{"formula": "hydroxylated anatase TiO2(001), with 4.7 terminal OH per nm²", "case": "surface O atom (bonded to H and Ti, and to Hf of the adsorbate; 0.5 Å above the adsorbate-free surface's top heavy atom) beside intact adsorbed HfCl4, coverage 0.78 per nm²", "xc": "r2SCAN+rVV10", "remark": "the real surface's full reconstruction is left out", "bond length O-H [Å]": 0.96, "bond length O-Ti [Å]": 2.03, "bond length O-Hf (to the adsorbate) [Å]": 2.08}
{"formula": "ZnTe (F-43m) with Na replacing 1.56% of the Zn atoms (2.8×10²⁰ cm⁻³)", "case": "ordered neutral dopants, r2SCAN+rVV10 lattice parameters of the pristine host, spin-orbit coupling neglected", "xc": "r2SCAN", "remark": "not checked against measurements", "Fermi level below the valence band edge [eV]": 0.093, "Fermi level below the conduction band edge [eV]": 1.938}
{"formula": "SiClN(CH3)2* → N(CH3)2* + SiCl* on HfSi(210) (Si-term., b < c < a)", "xc": "harmonic transition-state theory on rev-vdW-DF2", "remark": "this method missed its lab check on barriers", "log10 of the forward rate constant in s⁻¹ (200 °C)": 4.9, "log10 of the forward rate constant in s⁻¹ (300 °C)": 6.5, "log10 of the forward rate constant in s⁻¹ (400 °C)": 7.6, "log10 of the backward rate constant in s⁻¹ (300 °C, per site at unit coverages)": 8.9}
{"formula": "Al(N(CH3)2)2 surface species on the Al-terminated (100) facet of NiAl", "xc": "rev-vdW-DF2", "work function change on adsorption (one adsorbate per 1.0 nm²) [eV]": -1.00, "highest harmonic wavenumber of the adsorbate [cm-1]": 2999}
{"formula": "hydroxylated w-ZnO(0001) with a bridging OH coverage of 5.6 nm⁻²", "case": "surface Zn atom (bonded to 4 O; 1.3 Å below the adsorbate-free surface's top heavy atom; Zn-O 1.93 to 2.02 Å) beside reacted SiH4 (split into SiH3 (on O) and H (on Zn)), surface coverage 0.92 nm⁻²", "xc": "PBEsol ΔSCF on r2SCAN+rVV10 geometries", "remark": "its lab check passed, but had no case like this; the slab has an unscreened polarization field; the slab's own field lowers the top's lines by roughly 0.2 eV against the substrate's; its calibration, in a metal, may not carry over; other products may be lower", "core-level Zn 2p3/2 binding energy (from the vacuum level of the adsorbate-free surface, calibrated to one measured line) [eV]": 1024.12}
{"formula": "ZrC", "sg": "Fm-3m", "case": "Ta migration by the vacancy mechanism, on Zr's site, paired with a vacancy of Zr", "xc": "PBEsol on r2SCAN geometries", "remark": "not checked against measurements", "solute-vacancy binding energy (positive if they attract) [eV]": 0.15}
{"formula": "wurtzite beryllium monoxide", "sg": "P6_3mc", "case": "missing Be atom (v_{Be}), overall spin moment 1 μB when the defect charge is -1, 0 μB when it is -2", "xc": "HSE06", "remark": "such energies were too low in their lab check", "vertical emission energy if radiative (electron capture at charge -1) [eV]": 5.87, "vertical photoionization energy (electron release from charge -2) [eV]": 8.10, "vertical emission energy if radiative (hole capture at charge -2) [eV]": 1.46, "vertical photoionization energy (hole release from charge -1) [eV]": 3.69}
{"formula": "clean AlN(10-10)", "case": "band of the antisymmetric Al-N stretch of N bonded to three Al and Hf (the 3rd highest in wavenumber of 3 such; one mode per cell) at the reacting site after the step Hf(NMe2)4 → Hf(NMe2)3* + NMe2*, in-plane cell area of 0.9 nm²", "xc": "r2SCAN+rVV10", "remark": "the product may have lower forms", "harmonic wavenumber [cm-1]": 679, "harmonic wavenumber with D in place of H [cm-1]": 679}
{"formula": "the gas-phase protolysis WO(OH)Cl3 + H2O → WO(OH)2Cl2 + HCl", "xc": "PBE0-D3(BJ)//ωB97X-D3(BJ)", "remark": "the same calculation in ωB97M-V missed its lab check on transition metals' reaction enthalpies", "reaction enthalpy at 298 K [kJ/mol]": -1.6}
{"formula": "V_N near the h-BN/1L-MoS2 interface", "case": "1.8 Å into the h-BN from interface 1", "xc": "HSE06+D3(BJ)", "remark": "one site in one model; shallow levels aren't counted; includes a wider rearrangement of the stack", "stable charge across the gap of monolayer MoS2 [e]": 1}
{"formula": "the reaction Rh(cyclo[CCHCHCHCH])(CH2CHCHCH2)* → Rh(CH2CHCHCH2)* + cyclo[CCHCHCHCH]* on Rh(100)", "xc": "RPBE//rev-vdW-DF2", "remark": "this method puts whole depositions too far uphill; an adsorbate's ring lies on the surface, and has nearly left its metal", "reaction energy (each species adsorbed separately) [eV]": 0.62}
{"formula": "indium monophosphide (InP)", "case": "antisite In on the P sublattice (In_{P}), charge +3, spin 1/2, about Cs symmetry, nucleus: In with 4 P at 2.54 to 2.61 Å, 5.8 Å from the atom with the most spin, mean of 2 alike", "xc": "PBEsol on HSE06 geometries", "remark": "this charge is never the stable one; the isotropic part lacks core polarization", "isotropic ¹¹⁵In hyperfine coupling a [MHz]": 69.2, "axial ¹¹⁵In hyperfine coupling b (A∥ = a + 2b) [MHz]": 8.68}
{"formula": "elemental silicon (Si)", "case": "Ni in an interstitial position paired with In at a substitutional site (Ni_{i}–In_{Si}), charge 0, spin 1/2, about Cs symmetry, nucleus: Ni with 5 Si at 2.27 to 2.37 Å and 1 In at 2.53 Å, part of the defect and with the most spin", "xc": "DD-PBE0 on HSE06 geometries", "remark": "transition-metal guests' couplings missed their lab check; the orbital term is left out, and may be large", "axial ⁶¹Ni hyperfine coupling b (A∥ = a + 2b) [MHz]": 24.0}
{"formula": "SiO2 on polar-face Al0.25Ga0.75N", "case": "Ga atom (bonded to 1 H at 1.88 Å and 4 N at 1.97 to 2.02 Å; bonded to the added H; 3.9 Å into the Al0.25Ga0.75N from the interface at the N face (000-1) of Al0.25Ga0.75N) at interstitial H (charge -1; 4.5 Å into the Al0.25Ga0.75N from the interface at the N face (000-1) of Al0.25Ga0.75N) in a stack", "xc": "HSE06", "remark": "one small model of the interface", "intrinsic-atomic-orbital (IAO) charge of Ga (ground state) [e]": 0.82}
{"formula": "CuCl2(001)", "case": "reaction Cu(tfac)* + Cl* + Htfac(g) → Cu(tfac)2* + HCl(g) (tfac = trifluoroacetylacetonate) at a top Cu atom (originally bonded to 4 Cl), 1.67 nm² cell", "xc": "RPBE//r2SCAN+rVV10", "remark": "not checked against measurements; a lower magnetic state may exist; a state is an ion pair, not a neutral adsorbed molecule; its electronic state is in doubt", "reaction energy of the ligand's uptake [eV]": 0.66}
{"formula": "(101) surface of α-cristobalite SiO2 with 4.9 Q³ silanols/nm²", "case": "band of the bend of OH bonded to La and Si (one mode per cell) at the reacting site after the step La-O-H* + Hf(NMe2)4 → La-O-Hf(NMe2)3* + HNMe2 (earlier: LaCp3 binds at O-H and loses Cp as CpH, then H2O replaces the grafted group's Cp with OH, releasing CpH (twice)), in-plane cell area of 1.6 nm²", "xc": "PBEsol", "remark": "not checked against measurements; another conformer than in r2SCAN+rVV10; other bonds also changed, which the equation doesn't show; the product may have lower forms; rough, from few k-points", "infrared intensity (per cell, summed over both in-plane directions) [km/mol]": 29}
{"formula": "clean InAs(110) surface", "case": "etch step SF4(g) → 2 F (each on 1 In) + SF2 (on 1 As) (SF4 breaking its S-F bond), surface area of 1.57 nm² per cell", "xc": "rev-vdW-DF2//r2SCAN+rVV10", "remark": "not checked against measurements; the saddle may be that of another motion", "activation barrier (from the start of the path) [eV]": 0.07, "transition-state energy (relative to the separated reactants) [eV]": -0.58, "reverse barrier [eV]": 0.86}
{"formula": "zinc-blende GeSi", "sg": "F-43m", "case": "O in an interstitial position paired with substitutional B on the Ge site (O_{i}–B_{Ge}), ordered alloy host, Cs-symmetric defect with charge -1", "xc": "PBEsol at r2SCAN's lattice", "bond length B-O (at the defect, 64-site cell, one k-point) [Å]": 1.404}
{"formula": "hexagonal lanthanum sesquioxide", "sg": "P-3m1", "case": "substitutional Cr on the La site (Cr_{La}), overall spin moment 5 μB when the defect charge is -2, 4 μB when it is -3", "xc": "r2SCAN", "remark": "one charge is never the lowest (negative U); the spin is unsure; it has rearranged away from the named sites; one vibration describes it poorly; the host also self-traps holes; such values missed their lab check", "emission width at 0 K (hole capture at charge -3) [eV]": 0.35}
{"formula": "gallium mononitride (GaN)", "case": "substitutional Mg on the Ga site paired with substitutional Li on the Ga site (Mg_{Ga}–Li_{Ga}), total magnetic moment 1 μB for q = 0 and 2 μB for q = -1, metastable configuration at q = 0", "xc": "HSE06", "remark": "may be a broken-symmetry spin state; from an extrapolated curve; such values missed their lab check", "relaxation energy (charge 0, from the geometry of charge -1) [eV]": 0.54, "Huang Rhys factor (charge 0, from the geometry of charge -1)": 14}
{"formula": "uncovered (110) face of molybdenum", "case": "band of the W-F stretch of F bonded to W (one mode per cell) at the reacting site before the step WF4* → WF3* + F* (earlier: WF6 dissociates at its bond to F, then the fragment gives F to the face), in-plane cell area of 1.1 nm²", "xc": "PBEsol", "mean length of the stretching bonds [Å]": 1.859}
{"formula": "bare m-HfO2(-111)", "case": "reaction InMe2* → InMe* + Me* (further dissociation; following InMe3 → InMe2* + Me*; the grafted In is bonded to two O of the surface), in-plane supercell area of 1.31 nm²", "xc": "HSE06-D3(BJ)//r2SCAN+rVV10", "remark": "not checked against measurements", "reaction energy [eV]": 1.18}
{"formula": "amorphous In-Ga-Zn oxide (In:Ga:Zn = 3:1:2)", "case": "O atom (bonded to 2 In and 2 Zn; 3.15 Å from the defect) at an O vacancy holding two H (charge 0; as two H on metals; the missing O was bonded to 1 In and 2 Zn; nearest metals Zn at 2.0 Å, In at 2.0 Å, Zn at 2.3 Å, In at 3.2 Å and Ga at 3.5 Å)", "xc": "LAK on r2SCAN geometries", "remark": "such values missed their lab check; a learned potential made the glass", "quadrupole coupling C_Q of ¹⁷O [MHz]": 2.50}
{"formula": "fluorinated α-Al2O3(0001), with 10.2 F per nm²", "case": "ligand transfer F* + SiHCl(CH3)2 → H* + SiFCl(CH3)2, which hands H to a top Al atom (originally bonded to 2 O and 2 F), 1.37 nm² cell", "xc": "ωB97M-V//r2SCAN+rVV10", "remark": "r2SCAN+rVV10 missed its lab check on barriers; the starting site has a lower form", "activation barrier (from the adsorbed state) [eV]": 0.78, "transition-state energy (relative to the separated reactants) [eV]": 0.26, "reverse barrier (from the adsorbed products) [eV]": 0.59}